| crystal | space group | case | theory | reductive stability limit versus lithium metal [V] | specific capacity for the first step of reduction by lithium [mAh/g] |
|---|---|---|---|---|---|
| CuBeS2 | P-4m2, #115 | metal: Li | r²SCAN+rVV10 | 2.06 | 131 |